First-principles data

* Li2Y2MgHfZr3N8 (No. 156): PBEsol density ρ 6.57 g/cm^3, energy relative to the most stable decomposition products 18 meV per atom, total density of states (TDOS) at EF 0.13 per eV per atom
* Li2PtGe3 (lithium platinum germanide) (No. 194): r2SCAN density ρ 7.14 g/cm^3, energy relative to the most stable decomposition products 71 meV per atom, cohesive energy per atom 3.79 eV atom⁻¹, total density of states (TDOS) at EF 0.17 per eV per atom
* Li-Ti-Pt-In compound LiTiPtIn (No. 216): r2SCAN density ρ 9.45 g/cm^3, energy relative to the most stable decomposition products 194 meV per atom, cohesive energy per atom 4.14 eV atom⁻¹, total density of states (TDOS) at EF 0.60 per eV per atom
* Bi5In2O12 (bismuth indium oxide) (No. 12): r2SCAN density ρ 8.85 g/cm^3, energy relative to the most stable decomposition products 83 meV per atom, cohesive energy per atom 3.89 eV atom⁻¹, total density of states (TDOS) at EF 0.32 per eV per atom
* A15 Nb3Ga (Pm-3n): r2SCAN density ρ 8.40 g/cm^3, energy relative to the most stable decomposition products 45 meV per atom, cohesive energy per atom 5.77 eV atom⁻¹, total density of states (TDOS) at EF 1.55 per eV per atom
* SiTe2 (No. 33): r2SCAN density ρ 4.58 g/cm^3, energy relative to the most stable decomposition products 36 meV per atom, cohesive energy per atom 3.14 eV atom⁻¹ [observed: SiTe2 (phase not stated): density 4.39 g/cm³]
* MgCd2In2As2Se2S (No. 44): r2SCAN density ρ 4.95 g/cm^3, energy relative to the most stable decomposition products 39 meV per atom, cohesive energy per atom 3.00 eV atom⁻¹
* K4Tl4Al6Si6O24ClF (No. 195): r2SCAN density ρ 3.63 g/cm^3, energy relative to the most stable decomposition products 14 meV per atom, cohesive energy per atom 5.65 eV atom⁻¹
* YHfN2 (yttrium hafnium nitride) (No. 227): r2SCAN density ρ 9.54 g/cm^3, energy relative to the most stable decomposition products -15 meV per atom, total density of states (TDOS) at EF 0.20 per eV per atom
* ZrTiO4 (zirconium titanium oxide) (No. 4): r2SCAN+rVV10 density ρ 5.31 g/cm^3, energy relative to the most stable decomposition products 51 meV per atom, cohesive energy per atom 7.26 eV atom⁻¹ [observed: ZrTiO4 (orthorhombic, Pbcn): density 5.15 g/cm³ (theoretical density from unit cell)]
* Hf-Ni compound HfNi3 (No. 221): r2SCAN density ρ 11.67 g/cm^3, energy relative to the most stable decomposition products 34 meV per atom, cohesive energy per atom 5.55 eV atom⁻¹, total density of states (TDOS) at EF 0.15 per eV per atom
* BeB2CN4 (No. 31): r2SCAN density ρ 3.41 g/cm^3, cohesive energy per atom 6.26 eV atom⁻¹
* CaHfNi2BiSb (No. 115): r2SCAN density ρ 8.98 g/cm^3, energy relative to the most stable decomposition products 50 meV per atom, cohesive energy per atom 4.42 eV atom⁻¹
* La4O4Se2S (Amm2): r2SCAN density ρ 5.90 g/cm^3, energy relative to the most stable decomposition products 2 meV per atom, cohesive energy per atom 6.33 eV atom⁻¹
* Tl2MgGeSe4 (No. 15): r2SCAN+rVV10 density ρ 5.99 g/cm^3, energy relative to the most stable decomposition products 33 meV per atom, cohesive energy per atom 3.33 eV atom⁻¹
* Mg-Co-In compound MgCoIn (No. 131): r2SCAN density ρ 5.81 g/cm^3, energy relative to the most stable decomposition products 98 meV per atom, cohesive energy per atom 2.94 eV atom⁻¹, total density of states (TDOS) at EF 0.08 per eV per atom
* YScTe2SeS (P1): r2SCAN density ρ 5.12 g/cm^3, energy relative to the most stable decomposition products 103 meV per atom, cohesive energy per atom 4.59 eV atom⁻¹
* Mn7CoBi4Sb4 (C2/m): r2SCAN density ρ 8.20 g/cm^3, energy relative to the most stable decomposition products 67 meV per atom, cohesive energy per atom 3.01 eV atom⁻¹, total density of states (TDOS) at EF 0.35 per eV per atom
* FeSi3 (iron silicide) (No. 11): r2SCAN density ρ 4.27 g/cm^3, energy relative to the most stable decomposition products 127 meV per atom, cohesive energy per atom 4.75 eV atom⁻¹, total density of states (TDOS) at EF 0.13 per eV per atom
* Ta3C2N (No. 166): r2SCAN density ρ 14.72 g/cm^3, energy relative to the most stable decomposition products 42 meV per atom, cohesive energy per atom 8.18 eV atom⁻¹, total density of states (TDOS) at EF 0.27 per eV per atom
* NaSc2ZrO2N2 (No. 166): r2SCAN+rVV10 density ρ 4.72 g/cm^3, energy relative to the most stable decomposition products 23 meV per atom, cohesive energy per atom 6.51 eV atom⁻¹, total density of states (TDOS) at EF 0.12 per eV per atom
* GaO (gallium oxide) (No. 44): r2SCAN density ρ 4.65 g/cm^3, energy relative to the most stable decomposition products 37 meV per atom, cohesive energy per atom 4.57 eV atom⁻¹
* Cs4Te3S3 (No. 1): r2SCAN density ρ 4.20 g/cm^3, energy relative to the most stable decomposition products 14 meV per atom, cohesive energy per atom 2.82 eV atom⁻¹
* PbGe3Te4 (No. 160): r2SCAN+rVV10 density ρ 6.44 g/cm^3, energy relative to the most stable decomposition products 61 meV per atom, cohesive energy per atom 3.26 eV atom⁻¹